First-principles data

Within vdW-DF-C09, N substituting for C in Y2CH2 (space group P-3m1) (1 in 6) (remark: doubtful: it includes the strain energy of another functional's geometry) is found to have a substitution energy of -3.73 eV.

Within PBE+D3(BJ), Bi substituting for Se (next to 3 Hf) in Hf2ZrSe6 (space group C2/m) (1 in 36) is found to have a substitution energy of 2.68 eV.

Within MACE-MPA-0+D3(BJ) (machine-learned potential), Cl substituting for O (site 1 of 8) in Hf2ZrTiO8 (space group Pm) (1 in 16) is found to have a substitution energy of 2.76 eV.

Rb substituting for K in sylvite (KCl) (1 in 16) was studied in PBE+D3(BJ), where its substitution energy equals 0.08 eV.

A Zn-on-Ga substitution (Zn_Ga) (4-fold site) in Al2Ga2N3As (space group P3m1) (1 in 8) was studied in MACE-MPA-0 (machine-learned potential), where its substitution energy equals 0.02 eV.

Au substituting for Pd (site 1 of 3) in Ti5Pd3Si8 (space group Pm) (1 in 6) was studied in DFT (PBEsol), where its substitution energy equals 1.57 eV.

Ga substituting for Al in AlPO4 (space group I-4) (1 in 5) was studied in DFT (PBEsol), where its substitution energy equals 3.09 eV.

A Bi-on-Si substitution (Bi_Si) (site 4 of 4) in TiSiC2 (space group P3m1) (1 in 12) was studied in DFT (PBEsol) (remark: doubtful: it includes the strain energy of another functional's geometry), where its substitution energy equals 3.55 eV.

Co substituting for Cu in NaCuSe (space group P4/nmm) (1 in 8) was studied in MACE-MPA-0 (machine-learned potential), where its substitution energy equals 1.00 eV.

Within PET-OMat-S (machine-learned potential), Sn substituting for Al in LiAlS2 (space group R3m) (1 in 7) is found to have a substitution energy of 2.10 eV.

Within DFT (PBEsol), a F-on-O substitution (F_O) (next to 2 Sb) in TaSbO5 (space group Pm) (1 in 20) is found to have a substitution energy of -0.81 eV.

A Pt-on-Co substitution (Pt_Co) in NiCoFe (space group I4mm) (1 in 9) was studied in DFT (PBEsol), where its substitution energy equals -0.28 eV.

An As-on-S substitution (As_S) in InAgSSe (space group R3m) (1 in 7) was studied in SevenNet-l3i5 (machine-learned potential), where its substitution energy equals 0.92 eV.

A Si-on-Al substitution (Si_Al) (site 1 of 5) in Al5As4Sb (space group R3m) (1 in 20) was studied in DFT (PBEsol), where its substitution energy equals 1.62 eV.

A Mg-on-Na substitution (Mg_Na) in Ti2Na2Sb2O (space group I4/mmm) (1 in 10) was studied in r2SCAN+rVV10 (remark: doubtful: it includes the strain energy of another functional's geometry), where its substitution energy equals 0.50 eV.

Within DFT-LDA, a Hf-on-In substitution (Hf_In) in Al3In2P4As (space group Cm) (1 in 6) (remark: doubtful: it includes the strain energy of another functional's geometry) is found to have a substitution energy of 0.52 eV.

A S-on-Se substitution (S_Se) (site 3 of 3) in Hf2Se3Te (space group P3m1) (1 in 12) was studied in DFT-LDA (remark: doubtful: it includes the strain energy of another functional's geometry), where its substitution energy equals -0.73 eV.

N substituting for Ga (next to 2 Ge) in Ga13Ge2 (space group R-3m) (1 in 26) was studied in DFT (PBEsol) (remark: doubtful: it includes the strain energy of another functional's geometry), where its substitution energy equals 1.20 eV.

Within r2SCAN meta-GGA, a N-on-O substitution (N_O) (site 3 of 3) in GeSn3O8 (space group Immm) (1 in 16) is found to have a substitution energy of 4.39 eV.

An Y-on-Zr substitution (Y_Zr) in ZrHfO4 (space group Pc) (1 in 4) was studied in MACE-MPA-0 (machine-learned potential), where its substitution energy equals 1.43 eV.

Within r2SCAN meta-GGA, a F-on-O substitution (F_O) in BCT-ZnO (1 in 16) (remark: doubtful: it includes the strain energy of another functional's geometry) is found to have a substitution energy of 0.19 eV.

A Li-on-Ag substitution (Li_Ag) (site 2 of 3) in Ag5Au (space group P-3m1) (1 in 20) was studied in DFT (PBEsol), where its substitution energy equals -0.53 eV.

An O-on-N substitution (O_N) in MoTiN2 (space group P-6m2) (1 in 18) was studied in DFT (PBE) (remark: doubtful: it includes the strain energy of another functional's geometry), where its substitution energy equals -0.80 eV.

A Ta-on-W substitution (Ta_W) in MoWTe4 (space group P21/m) (1 in 4) was studied in PET-OMAD-S (machine-learned potential) (remark: doubtful: it includes the strain energy of another functional's geometry), where its substitution energy equals -0.89 eV.

Within PET-OMat-S (machine-learned potential), a Bi-on-Sn substitution (Bi_Sn) in SnGe7 (space group R3m) (1 in 4) is found to have a substitution energy of 0.65 eV.

Al substituting for Ge in Ti2GeSi3 (space group C2221) (1 in 4) was studied in RPBE (remark: doubtful: it includes the strain energy of another functional's geometry), where its substitution energy equals -0.11 eV.

Within r2SCAN meta-GGA, a Ge-on-Bi substitution (Ge_Bi) in tetragonal scheelite VBiO4 (space group I41/a) (1 in 4) is found to have a substitution energy of 1.85 eV.

Within r2SCAN meta-GGA, a Si-on-Ga substitution (Si_Ga) (site 2 of 3) in AlGa3O6 (space group Cm) (1 in 9) (remark: doubtful: it includes the strain energy of another functional's geometry) is found to have a substitution energy of -0.13 eV.

Sc substituting for Mg in C15 MgZn2 (space group Fd-3m) (1 in 8) was studied in r2SCAN meta-GGA, where its substitution energy equals -0.91 eV.

A Sb-on-Se substitution (Sb_Se) (site 1 of 2) in Ga4TeSe2S (space group P3m1) (1 in 8) was studied in r2SCAN+D3(BJ), where its substitution energy equals 2.14 eV.

In substituting for Mo in 2H-MoSe2 (space group P63/mmc) (1 in 8) was studied in SevenNet-0+D3(BJ) (machine-learned potential), where its substitution energy equals 2.80 eV.

A Ga-on-Sn substitution (Ga_Sn) in SnSi5Ge6 (space group C2) (1 in 4) was studied in DFT-LDA (remark: doubtful: it includes the strain energy of another functional's geometry), where its substitution energy equals -0.18 eV.